Simulation summary

Task: estimate the transition-state theory on optB88-vdW//r2SCAN+rVV10 result for the reaction O-H* + RuO4 → O-RuO3(OH)* at a full inhibitor layer of acetic acid (bound by AcOH + OH* → C2H3O2* + H2O; 3.4 per nm²) on amorphous SiO₂ surface bearing 4.1 OH groups per nm² (1.45 nm² cell, gas at 10 Pa) (remark: not checked against measurements; one patch of a glass that a learned potential made; the product can fall back, so it assumes a further step that takes 1 s; the slab has a lower form; with estimated vibrations).
Answer: log10 of the net rate per site in s⁻¹, ignoring competing reactions (150 °C) -25.3, log10 of the net rate per site in s⁻¹, ignoring competing reactions (250 °C) -22.8 and log10 of the net rate per site in s⁻¹, ignoring competing reactions (350 °C) -21.1